Calculated properties

| formula | symmetry | system | method | remark | result |
|---|---|---|---|---|---|
| clean (111) surface of platinum | - | O atom (in C4O4W; bonded to C; one of 4 alike) of the adsorbed product of the step W(CO)5* → W(CO)4* + CO* (earlier: W(CO)6 dissociates at its bond to CO), coverage 0.94 per nm² | r²SCAN on r²SCAN+rVV10 geometries | the program warned about the relaxation's electronic state; the product may have lower forms | ground-state q_Bader(O) -1.12 e; Bader charge on core-ionised O, counting the hole's positive charge -0.72 e; Bader electrons gained by the adsorbate upon core-hole creation (overestimates the charge transfer) 0.83; range of initial-state O 1s core-level shifts among like atoms (max − min) 0.39 eV |
| wurtzite GaN | P6₃mc | Cl at an interstitial site, charge +1 | DFT-PBEsol | - | nearest-neighbor Cl–N distance 1.70 Å; radial force constant of the shortest Cl–N pair 18.8 eV/Å²; nearest-neighbor Cl–Ga distance 2.18 Å; radial force constant of the shortest Cl–Ga pair 10.7 eV/Å²; d(Cl–N) for the 2nd closest N atom 2.32 Å; Cl–N stretching force constant for the 2nd nearest N atom 3.8 eV/Å² |
| amorphous In₂O₃ (a-In₂O₃) | - | In atom (with a share of the trapped electrons; neighbours O at 2.18, 2.25, 2.25 and 2.26 Å; nearest metal In at 3.08 Å; 1.91 Å from the defect) at an O vacancy with one H 3.8 Å away (charge -1; as H on metal; the missing O was bonded to 3 In; the metals nearest to the vacant site are In at 1.8 Å, In at 1.9 Å, In at 2.2 Å, In at 3.5 Å and In at 3.5 Å) | DFT-r2SCAN | not checked against measurements; a learned potential made the glass; it may ionize in a larger cell; metals trap two of the electrons, and in HSE06 such forms are almost never as stable as charge +1; without the cell's charged background, about 0.2 eV higher per unit of positive charge; with the core hole its sign may differ | initial-state In 1s core-level shift (CLS) from the mean In binding energy in the defect-free film 0.39 eV; In 1s binding energy shift in the initial-state approximation, relative to the same atom without the defect 0.15 eV |
| a shorted capacitor of wurtzite Al0.67Sc0.33N (0001) between Mo(110) electrodes | - | 8 cation planes thick, ordered alloy with zigzag chains of the rarer cation, bcc Mo strained to fit the film, single domain, with Y in place of all the outermost cations at its top interface, polarized toward the top interface | PBEsol on r²SCAN+rVV10 geometries | not checked against measurements; an interface reacted | electric field in the film perpendicular to the interfaces (positive in the polarisation direction) 3.3 MV/cm |
| clean (0001) surface of ruthenium | - | band of the antisymmetric deformation of CH3 bonded to N (mixed with the umbrella of CH3 bonded to N; the higher in wavenumber of 2 such; 2 modes per cell) at the reacting site before the step NMe2* → NMe* + CH3* (earlier: NMe2 is adsorbed alone), 1.0 nm² cell | r²SCAN+rVV10 | not checked against measurements | out-of-plane IR intensity per cell 4.5 km/mol |
| single Ta-for-Co substitution in the surface plane of CoSi₂(110) with mixed Co/Si termination | - | - | BEEF-vdW on rescaled rev-vdW-DF2 geometries | the same calculation in rev-vdW-DF2 missed its lab check on pure metals; reference state: metastable, as the impurity lies lower away from the site | segregation energy E_seg with respect to the same type of site at a depth of 3.8 Å (negative if this site is favoured) -0.90 eV |
| vanadium-doped P6₃mc ZnO with 1.39% substitution on the zinc sublattice (5.9×10²⁰ dopant atoms/cm³) | - | periodic array of neutral dopants, at the undoped r2SCAN lattice, no spin-orbit coupling | DFT-r2SCAN | not checked against measurements | v_doped/v_undoped (band velocity at the Fermi surface, supercell folding corrected) 0.99; Fermi-surface spectral weight of the unfolded band 98 %; V-derived fraction of the band at the Fermi level E_F 1.1 %; band weight on replaced host atom (undoped, at FS) 0.6 % |
| GaF₃(01-12) with one added GaF₃ unit | - | ligand transfer F* + AlCl(CH3)2 → CH3* + AlFCl(CH3), which hands CH3 to the added Ga atom (originally bonded to 6 F), 2.01 nm² cell | HSE06-D3(BJ)//r²SCAN+rVV10 | r2SCAN+rVV10 missed its lab check on barriers; a higher saddle may lie on the way; a lower path may exist; the barrier may be largely the molecule's release from another site | energy barrier from the adsorbed state 1.71 eV; apparent activation barrier relative to the separated reactants -0.50 eV; backward barrier from the adsorbed product state 1.10 eV |